Computed values

V3GeC in Cmcm, No. 63, relaxed using the r2SCAN functional, a the shortest axis and b the longest by r2SCAN → Sharvin conductance per unit area through the (001) plane 0.618 ×10¹⁵ S/m², Sharvin conductance per unit area through the (100) plane 0.365 ×10¹⁵ S/m², Sharvin conductance per unit area through the (010) plane 0.394 ×10¹⁵ S/m², Sharvin conductance per unit area through the (110) plane 0.370 ×10¹⁵ S/m², Sharvin conductance per unit area through the (101) plane 0.443 ×10¹⁵ S/m², Sharvin conductance per unit area through the (011) plane 0.590 ×10¹⁵ S/m²
the gas-phase dissociation AlMe(nPr) → AlMe + nPr by r²SCAN-D4//ωB97X-D3(BJ) (remark: not checked against measurements) → ΔE_diss(0 K) 1.75 eV
gas-phase reaction InH2(OEt) → InH + EtOH by r²SCAN-D4//PBE0-D3(BJ) (remark: not checked against measurements) → enthalpy of reaction at 298 K 55.3 kJ/mol
aqueous conversion of [Cu(C2O4)(OH)]²⁻ (linear, singlet, ligand bound by 1 carboxyl O) to [Cu(C2O4)(OH)]²⁻ (T-shaped, singlet, ligand bound by 2 carboxyl O), ligand, in any protonation state: oxalate by r²SCAN-D4/SMD//B3LYP-D4 with no outer waters (remark: not checked against measurements) → Gibbs energy change under standard-state conditions at 25 °C 2.6 kJ/mol
an isolated pair of neutral Lu and Ir atoms, lowest electronic state found, spin-unrestricted by scalar-relativistic r²SCAN → ⟨S²⟩ at 1 Å 0.07, ⟨S²⟩ at 1.1 Å 0.11, ⟨S²⟩ at 1.2 Å 0.18, ⟨S²⟩ at 1.3 Å 0.23, ⟨S²⟩ at 1.4 Å 0.24, ⟨S²⟩ at 1.5 Å 0.17
interstitial O in a non-crystalline In-Ga-Zn mixed oxide (In:Ga:Zn = 3:2:1 by moles of metal), at a site where it rests at charge 0 as a peroxide ion, with O bonded to In at 2.14 Å, In at 2.14 Å, and O bonded to Zn at 1.96 Å, In at 2.24 Å, Zn at 2.30 Å by HSE06 (remark: a learned potential made the glass; not checked against measurements, and a related check on crystals missed; a single hole may be bound too weakly; one site in one model) → (1-/0) level's depth below the conduction band minimum 0.99 eV, (2-/1-) level's depth below the conduction band minimum 1.13 eV, (1-/0) level relative to the valence band maximum 1.43 eV, (2-/1-) level relative to the valence band maximum 1.29 eV
ZrO2 with the monoclinic P21/c structure and dual cation substitution by Mg (3.12%) and Mo (3.12%), σ = 0, single SQS configuration, Zr30MgMoO64 by r2SCAN (remark: not checked against measurements) → smallest of the three pseudocubic lattice parameters 5.144 Å, intermediate pseudocubic lattice parameter 5.209 Å, longest pseudocubic axis 5.328 Å
single Al dopant replacing a host atom 5.4 Å under the Cu(100) surface by rev-vdW-DF2 → height of the aluminum atom over the uppermost atoms of the pristine surface -5.33 Å, Al displacement from the ideal lattice site 0.03 Å, Al–Cu nearest-neighbour distance 2.56 Å, net Bader charge of Al 1.53 e, max. host atom displacement 0.08 Å
gaseous SbO2(OH), name: hydroxodioxoantimony by binary-encounter-Bethe (BEB) theory on Hartree-Fock orbitals with an ωB97M-V threshold (remark: not checked against measurements) → k_ion (Maxwellian electrons, kBT = 2 eV) 6.8e-17 m³/s, k_ion (Maxwellian electrons, kBT = 3 eV) 7.8e-16 m³/s, k_ion (Maxwellian electrons, kBT = 5 eV) 6.7e-15 m³/s, k_ion (Maxwellian electrons, kBT = 10 eV) 4.2e-14 m³/s
hexagonal MoP, no grain boundaries, completely diffuse surface scattering, orientation average by RPBE + a Boltzmann size-effect model (remark: not checked against measurements; its bulk resistivity comes from a calculation that missed its lab check) → 295 K resistivity of a square nanowire, 5 nm × 5 nm cross-section 34.6 μΩ-cm, 295 K resistivity of a square nanowire, 10 nm × 10 nm cross-section 22.9 μΩ-cm, 295 K resistivity of a square nanowire, 20 nm × 20 nm cross-section 17.0 μΩ-cm, 295 K resistivity of a square nanowire, 50 nm × 50 nm cross-section 13.7 μΩ-cm
YRh2B2C in I4/mmm, No. 139, after r2SCAN structural relaxation by r²SCAN + SOC → ⟨vF⟩ 5.94 ×10⁵ m/s
the reaction Ru(CH2CHCHCH2)(PhEt)* → Ru(PhEt)* + CH2CHCHCH2* on Ru(0001) precovered with 0.6 PhEt per nm², 1.59 nm² cell, PhEt: ethylbenzene by harmonic transition-state theory on RPBE//rev-vdW-DF2 (remark: DFT didn't follow the whole path; may be too fast, as any rise to the separated fragments isn't counted; the reactant is unbound in this method, so this means little) → 200 °C forward rate constant, log10(k/s⁻¹) 11.5, 300 °C forward rate constant, log10(k/s⁻¹) 11.9, 400 °C forward rate constant, log10(k/s⁻¹) 12.2
single-layer GeSe with the SnS-type structure, polar initial guess, then relaxed by PBEsol (remark: not checked against measurements) → absolute VBM position (referenced to the vacuum above) -4.313 eV, conduction band edge with respect to the vacuum level above the slab -3.446 eV
Zr-doped Pca21 HfO2, 75% of cation sites, with (100)-layered dopants occupying adjacent cation planes in sequence, cell and ions relaxed to zero stress, Zr24Hf8O64 cell, single-domain state, 1 along the long axis, 3 along P measured from the fluorite phase by r²SCAN+rVV10 (remark: not checked against measurements) → elastic stiffness coefficient c11 (Voigt notation) 388 GPa, elastic stiffness coefficient c22 (Voigt notation) 396 GPa, elastic stiffness coefficient c33 (Voigt notation) 382 GPa, elastic stiffness coefficient c23 (Voigt notation) 128 GPa, elastic stiffness coefficient c13 (Voigt notation) 113 GPa, elastic stiffness coefficient c12 (Voigt notation) 151 GPa
*SiBrCH3 → *CH3 + *SiBr on the Si-terminated (112) facet of tetragonal-phase WSi2 by harmonic transition-state theory on rev-vdW-DF2 (remark: this method missed its lab check on barriers; a much lower path may exist) → 200 °C forward rate constant, log10(k/s⁻¹) -1.1, 300 °C forward rate constant, log10(k/s⁻¹) 1.3, 400 °C forward rate constant, log10(k/s⁻¹) 3.0, 300 °C reverse rate constant per site at unit coverages, log10(k/s⁻¹) 0.0
gas-phase dissociation SnH3(OMe) → SnH2(OMe) + H by B2GP-PLYP-D3(BJ)//ωB97X-D3(BJ) (remark: not checked against measurements) → ΔE_diss(0 K) 3.06 eV
gaseous CF3CHCHC(CF3)O, 10 Pa mixed with 100 Pa of N2 by unimolecular rate theory on CCSD(T)//PBE0-D3(BJ) (remark: the same calculation in ωB97M-V missed its lab check on main-group rates; faster routes may be missing) → upper bound on the total one-step unimolecular decomposition rate constant, as log10(k/s⁻¹), at 100 °C -27.2, upper bound on the total one-step unimolecular decomposition rate constant, as log10(k/s⁻¹), at 200 °C -17.1, upper bound on the total one-step unimolecular decomposition rate constant, as log10(k/s⁻¹), at 300 °C -10.6, upper bound on the total one-step unimolecular decomposition rate constant, as log10(k/s⁻¹), at 400 °C -6.0, temperature at which the upper bound on the total single-step unimolecular decomposition rate constant reaches 0.01 s⁻¹ 520 °C
V_OH defect (one H inside an O vacancy) in a-In-Ga-Zn-O with In:Ga:Zn = 2:1:2, total charge 0, r(H–In)₁ = 1.79 Å, r(H–In)₂ = 1.98 Å, r(H···O) = 2.47 Å to the nearest O by r2SCAN (remark: a learned potential made the glass) → H Bader charge -0.41 e
production of NCO⁻ plus PH2 by dissociative attachment of a free electron to vapor-phase PH2(NCO) by ωB97M-V//ωB97X-D3(BJ) (remark: not checked against measurements) → thermodynamic threshold energy at 0 K 0.11 eV
amorphous InGaZnO_x (In/Ga/Zn molar ratio 1/3/6), O atom (neighbours Zn at 1.90 Å (which has 3 O), Zn at 1.96 Å (4 O), Zn at 1.97 Å (4 O), Zn at 2.00 Å (4 O); 2.68 Å from the defect) at an O vacancy (charge +2; the missing O was bonded to 1 In and 2 Zn; nearest metals In at 2.1 Å, Zn at 2.3 Å, Zn at 3.0 Å, Ga at 3.3 Å and Zn at 3.4 Å) by r2SCAN (remark: such values missed their lab check; a learned potential made the glass; the sign means little, as η is near 1) → nuclear quadrupole coupling constant C_Q of ¹⁷O 2.04 MHz, electric field gradient asymmetry parameter 0.91
MoO(NH3)Cl3(ads) on β-Mo2N(001) (Mo/N-term.) by r²SCAN+rVV10//rev-vdW-DF2 (remark: the same calculation in rev-vdW-DF2 missed its lab check) → formation energy with Mo(s), HCl(g), NH3(g), H2O(g) and H2(g) as reference species -7.86 eV
clean (100)-oriented TiC surface, MoO2Cl2 adsorbed, supercell area of 1.21 nm² by rev-vdW-DF2//r²SCAN+rVV10 (remark: not checked against measurements) → non-dissociative adsorption energy (negative if bound) -3.27 eV
non-crystalline In-Ga oxide of metal composition In:Ga = 1:2, O atom (bonded to 2 In and 1 Ga; 3.59 Å from the defect) at interstitial H (charge -1; as H on metal; nearest metals In at 1.8 Å, In at 2.0 Å, Ga at 2.8 Å, In at 3.0 Å and In at 3.6 Å) by r2SCAN (remark: such values missed their lab check; a learned potential made the glass; usually not the lowest form at this charge; includes a lasting rearrangement of the glass) → nuclear quadrupole coupling constant C_Q of ¹⁷O 4.93 MHz, electric field gradient asymmetry parameter 0.25
the aqueous conversion of [CeF2(OH)(H2O)2] (distorted trigonal bipyramidal, doublet) to [CeF2(OH)(H2O)] (tetrahedral, doublet), balanced by liquid water by r²SCAN-D4/SMD//B3LYP-D4 with no outer waters (remark: not checked against measurements; Ce's f orbital was held fixed, which can move it by several kJ/mol) → Gibbs energy change under standard-state conditions at 25 °C 2.9 kJ/mol
the aqueous equilibrium [SiO(OH)3]⁻ ⇌ [SiO2(OH)2]²⁻ + H⁺ by ωB97M-V/C-PCM//B3LYP-D4 with no outer waters and a literature proton hydration energy (remark: the same calculation in ωB97M-V/SMD missed its lab check) → pK_a at 25 °C 27.9
dissociative (e,2e) reaction of gas-phase TaHCl4 leading to neutral TaHCl3 and the Cl⁺ ion by ωB97M-V//ωB97X-D3(BJ) (remark: not checked against measurements) → thermodynamic threshold energy at 0 K 16.86 eV
C adatom defect in free-standing monolayer phosphorene by rev-vdW-DF2 (remark: the same atoms are lower as another defect; such values missed their lab check) → (0/1+) level relative to the valence band maximum -0.23 eV, (0/1+) level's depth below the conduction band minimum 1.01 eV, absolute (+1/0) transition level (vacuum level = 0) -5.38 eV, (1-/0) level relative to the valence band maximum 0.61 eV, (1-/0) level's depth below the conduction band minimum 0.17 eV, absolute (0/-1) transition level (vacuum level = 0) -4.54 eV
polar orthorhombic (Pca21) Hf0.5Zr0.5O2 with Gd on 3.12% of the cation sites, Sc on 3.12% of the cation sites and compensating vacancies on 1.56% of the O sites, stress-free, one quasi-random Hf15Zr15GdScO63 cell by PBEsol (remark: not checked against measurements) → one third of the trace of the optical dielectric tensor 5.28
gaseous YCl(SH), name: chloro(sulfanyl)yttrium by ωB97M-V//ωB97X-D3(BJ) (remark: not checked against measurements) → adiabatic ionization energy (AIE) 6.34 eV
intermediate of the Si(OH)3-N(CH3)2 + F⁻ reaction (Si–N cleavage, aqueous, SiCN cluster model), 3 further explicit waters, etchant at 1 mol/L, associative path; at this point: adduct by ωB97M-V/SMD//B3LYP-D4 → Wiberg index of the scissile Si–N bond to the leaving group 0.34, intrinsic atomic orbital (IAO) charge on the Si center 1.85 e, q_IAO(leaving N) -0.47 e, Wiberg bond index (WBI) for the new Si-F bond 0.48
CH3CH on Al/Co-terminated CoAl(110) by rev-vdW-DF2 → Bader charge on the adsorbate (net) -0.64 e, ΔΦ upon adsorption (1 adsorbate per 0.91 nm²) -0.58 eV, highest harmonic vibrational frequency of the adsorbate 3036 1/cm
t-phase HfO2 (P42/nmc) with 12.5% Gd (cation-site basis) and 3.12% compensating O vacancies (O-site basis), σ = 0, single SQS configuration, Hf28Gd4O62 by r²SCAN+rVV10 (remark: this method missed its lab check; the tetragonal cell is distorted, and is tetragonal only on average; the cell is held, and may deform if free) → mean static dielectric constant at fixed strain 35.9, smallest principal component of the clamped static dielectric tensor 27.8, intermediate principal value of the clamped static dielectric tensor 30.2, maximum principal static dielectric constant, strain-clamped 49.7